DFT results

Calculations on orthorhombic titanium niobium silicide (TiNbSi$_2$) (space group No. 71) with DFT (r2SCAN) yield a density of states within about 0.2 eV of the Fermi level of 0.430 states/eV per atom, a mean Fermi velocity of 5.804 10⁵ m/s, a Drude plasma energy (mean over directions) of 5.351 eV and a resistivity times mean free path, ρλ (mean over directions) of 11.82 10⁻¹⁶ Ω m².

Calculations on trigonal HfWSi$_2$C$_4$ (space group No. 156) with rev-vdW-DF2 yield a density of states within about 0.2 eV of the Fermi level of 0.335 states/eV per atom.

With DFT (PBEsol), we obtain for LuO3 (space group Cmcm) (+2% biaxial strain in the (001) plane) a density of states within about 0.2 eV of the Fermi level of 1.142 states/eV per atom, an energy relative to the unstrained cell of 3.820 meV/atom and a mean in-plane stress, positive in tension of 2.719 GPa.

Calculations on monoclinic tin titanium selenide (Sn$_2$TiSe$_6$) (space group No. 12) with rVV10 yield a density of states within about 0.2 eV of the Fermi level of 0.365 states/eV per atom.

With mBEEF, we obtain for trigonal VTe$_2$ (vanadium(IV) telluride) (space group No. 164) (shear strain of +1.2% between the [1-100] and [0001] directions) (remark: doubtful: the cells may be in different spin or electronic states, so their differences needn't come from the stated change) a density of states within about 0.2 eV of the Fermi level of 0.625 states/eV per atom, a mean Fermi velocity of 2.972 10⁵ m/s, a spin polarisation near the Fermi level of 65.29 % and a largest spin moment on one atom of 1.803 μB.

With DFT (r2SCAN), we obtain for tetragonal SrHg$_3$Ga intermetallic (space group No. 107) (-0.75% strain applied along the [100] axis) a density of states within about 0.2 eV of the Fermi level of 0.410 states/eV per atom, an energy relative to the unstrained cell of 0.179 meV/atom and a uniaxial stress, positive in tension of -0.293 GPa.

Calculations on rhombohedral zirconium carbide (Zr$_3$C) (space group No. 167) with rSCAN yield a density of states within about 0.2 eV of the Fermi level of 0.828 states/eV per atom.

Calculations on tetragonal Ta$_3$W$_2$V intermetallic (space group No. 123) with DFT (r2SCAN) yield a density of states within about 0.2 eV of the Fermi level of 1.019 states/eV per atom, a Drude plasma energy (mean over directions) of 6.976 eV, a Drude plasma energy (in the basal plane) of 7.372 eV, a Drude plasma energy (along c) of 6.106 eV, a resistivity times mean free path, ρλ (mean over directions) of 5.969 10⁻¹⁶ Ω m² and a resistivity times mean free path, ρλ (in the basal plane) of 5.227 10⁻¹⁶ Ω m².

Calculations on Zr3V3N4 (space group R32) with optB88-vdW yield a density of states within about 0.2 eV of the Fermi level of 0.617 states/eV per atom.

With DFT (r2SCAN), we obtain for ZrCoZn (space group Cmcm) (+1.6% uniaxial strain along [001], other dimensions held) a density of states within about 0.2 eV of the Fermi level of 0.549 states/eV per atom, an energy relative to the unstrained cell of 2.751 meV/atom and a uniaxial stress, positive in tension of 3.515 GPa.

With hybrid DFT (HSE06), we obtain for hexagonal NbSe$_2$ (niobium(IV) selenide) (space group No. 194) (fixed CuSe$_2$ cell) a density of states within about 0.2 eV of the Fermi level of 0.737 states/eV per atom.

Calculations on cubic Cu$_3$AsSe$_4$ (space group No. 215) with TPSS yield a density of states within about 0.2 eV of the Fermi level of 0.438 states/eV per atom.